Calculated properties

amorphous Ni76Ta10P14 alloy / r2SCAN meta-GGA (remark: a learned potential made the glass; the density missed its lab check) / mean coordination by solid-angle shells 11.927 / mean bond length by solid-angle shells 2.507 Å
amorphous Zr57Cu43 alloy / r2SCAN meta-GGA (remark: a learned potential made the glass; the density missed its lab check) / mean coordination by solid-angle shells 12.133 / mean bond length by solid-angle shells 2.954 Å
amorphous Fe65Co17Nb13Zr5 alloy / r2SCAN meta-GGA (remark: a learned potential made the glass; the density missed its lab check) / mean coordination by solid-angle shells 12.505 / mean bond length by solid-angle shells 2.658 Å
amorphous Zr66Pd21N13 / r2SCAN meta-GGA (remark: a learned potential made the glass; the density missed its lab check) / mean coordination by solid-angle shells 11.533 / mean bond length by solid-angle shells 2.996 Å
amorphous Fe68Sc7B25 alloy / r2SCAN meta-GGA (remark: a learned potential made the glass; the density missed its lab check) / mean coordination by solid-angle shells 11.845 / mean bond length by solid-angle shells 2.477 Å
amorphous Cu70Co20Ca10 / r2SCAN meta-GGA (remark: a learned potential made the glass; the density missed its lab check) / mean coordination by solid-angle shells 12.057 / mean bond length by solid-angle shells 2.648 Å
amorphous Zr70Ta6P24 alloy / r2SCAN meta-GGA (remark: a learned potential made the glass; the density missed its lab check) / mean coordination by solid-angle shells 11.807 / mean bond length by solid-angle shells 3.067 Å
amorphous Zr57Pd43 alloy / r2SCAN meta-GGA (remark: a learned potential made the glass; the density missed its lab check) / mean coordination by solid-angle shells 12.223 / mean bond length by solid-angle shells 3.031 Å